Computed values

Task: estimate the DFT-PBEsol result for tetragonal Ti4PdS8 (I-4m2) (remark: without LO-TO splitting).
Answer: highest zone-center phonon 434 cm-1

Task: estimate the DFT-PBEsol result for cubic MgScRhZn (F-43m) (remark: without LO-TO splitting).
Answer: highest zone-center phonon 281 cm-1

Task: estimate the DFT-PBEsol result for MgZnSe2 (Pmc21) (remark: without LO-TO splitting).
Answer: highest zone-center phonon 290 cm-1

Task: estimate the PET-OMAD-S (machine-learned potential) result for orthorhombic CaPtZn3 (Cmcm) (remark: without LO-TO splitting).
Answer: highest zone-center phonon 226 cm-1

Q: What does MEAM (force field) give for orthorhombic TiNiAl2 (Cmcm) (remark: doubtful: it relaxed to a cell whose proportions differ from the given one's by over 8%; without LO-TO splitting)?
A: The highest zone-center phonon is 438 cm-1.

Q: What does DFT-PBEsol give for tetragonal TaPtZn2 (P4mm) (remark: without LO-TO splitting)?
A: The highest zone-center phonon is 209 cm-1.

Task: estimate the DFT (r2SCAN) result for tetragonal Ag2CuSnTe4 (I-42m) (remark: without LO-TO splitting).
Answer: highest zone-center phonon 175 cm-1

Q: What does PET-MAD-S 1.6 (machine-learned potential) give for rhombohedral YAu4Zn3 (R-3m) (remark: without LO-TO splitting)?
A: The highest zone-center phonon is 172 cm-1.

Task: estimate the PET-MAD-S 1.6 (machine-learned potential) result for tetragonal VW2Si6 (I4/mmm) (remark: without LO-TO splitting).
Answer: highest zone-center phonon 453 cm-1

Task: estimate the PET-MAD-S 1.6 (machine-learned potential) result for Pd6CuGa5 (P2/m) (remark: doubtful: it relaxed to a cell whose proportions differ from the given one's by over 8%; without LO-TO splitting).
Answer: highest zone-center phonon 233 cm-1

Task: estimate the DFT-PBEsol result for monoclinic Mg3SeTe2 (Cc) (remark: without LO-TO splitting).
Answer: highest zone-center phonon 285 cm-1

Q: What does PET-MAD-S 1.6 (machine-learned potential) give for tetragonal Ti3Cu2 (I4/mmm) (remark: without LO-TO splitting)?
A: The highest zone-center phonon is 272 cm-1.

Q: What does DFT-PBEsol give for LaZrSi (P4/nmm) (remark: without LO-TO splitting)?
A: The highest zone-center phonon is 270 cm-1.

Task: estimate the PET-OMat-S (machine-learned potential) result for tetragonal WRh3Al2 (P4/mmm) (remark: without LO-TO splitting).
Answer: highest zone-center phonon 368 cm-1

Q: What does DFT-PBEsol give for monoclinic Ti2HgBr4 (C2/m) (remark: without LO-TO splitting)?
A: The highest zone-center phonon is 331 cm-1.

Task: estimate the DFT-PBEsol result for trigonal FeCo8Ni3 (P-31m) (remark: without LO-TO splitting).
Answer: highest zone-center phonon 287 cm-1

Task: estimate the DFT-PBEsol result for triclinic Au13Cu2 (P-1) (remark: without LO-TO splitting).
Answer: highest zone-center phonon 154 cm-1

Q: What does DFT-PBEsol give for hexagonal Zr2NiAsP (P6_3/mmc) (remark: without LO-TO splitting)?
A: The highest zone-center phonon is 418 cm-1.

Task: estimate the DFT-PBEsol result for hexagonal Mn3Cu4Ge2 (P-62m) (remark: without LO-TO splitting).
Answer: highest zone-center phonon 260 cm-1

Task: estimate the DFT-PBEsol result for trigonal CsTlZn2Sb2 (P-3m1) (remark: without LO-TO splitting).
Answer: highest zone-center phonon 203 cm-1

Task: estimate the MACE-MPA-0 (machine-learned potential) result for Sr2Au3Ag (Cm) (remark: without LO-TO splitting).
Answer: highest zone-center phonon 127 cm-1

Q: What does DFT-PBEsol give for monoclinic SrYO (C2/m) (remark: without LO-TO splitting)?
A: The highest zone-center phonon is 515 cm-1.

Task: estimate the SevenNet-0 (machine-learned potential) result for rhombohedral NiCuSn6 (R-3) (remark: without LO-TO splitting).
Answer: highest zone-center phonon 188 cm-1

Q: What does MACE-MPA-0 (machine-learned potential) give for rhombohedral Fe2Co2Ni (R3m) (remark: without LO-TO splitting)?
A: The highest zone-center phonon is 225 cm-1.

Q: What does PET-OMAD-S+D3(BJ) (machine-learned potential) give for monoclinic RhSnTe (P2_1/c) (remark: without LO-TO splitting)?
A: The highest zone-center phonon is 246 cm-1.

Q: What does DFT-PBEsol give for tetragonal MgPt2Ni (I4/mmm) (remark: without LO-TO splitting)?
A: The highest zone-center phonon is 335 cm-1.

Q: What does Stillinger-Weber (force field) give for orthorhombic ordered Cd0.8Hg0.2S (Imm2) (remark: without LO-TO splitting)?
A: The highest zone-center phonon is 378 cm-1.

Q: What does DFT-PBEsol give for tetragonal FeRhAl2 (P4/mmm) (remark: without LO-TO splitting)?
A: The highest zone-center phonon is 396 cm-1.

Q: What does DFT-PBEsol give for hexagonal CuTiGe (P6_3mc) (remark: without LO-TO splitting)?
A: The highest zone-center phonon is 280 cm-1.

Q: What does PET-MAD-S 1.6+D3(BJ) (machine-learned potential) give for RbScGeBr6 (P312) (remark: without LO-TO splitting)?
A: The highest zone-center phonon is 255 cm-1.

Q: What does MACE-MPA-0 (machine-learned potential) give for orthorhombic Ti2CoNiSi2 (Pmc2_1) (remark: without LO-TO splitting)?
A: The highest zone-center phonon is 409 cm-1.

Task: estimate the DFT-PBEsol result for tetragonal FrK2NbO4 (I-42m) (remark: without LO-TO splitting).
Answer: highest zone-center phonon 797 cm-1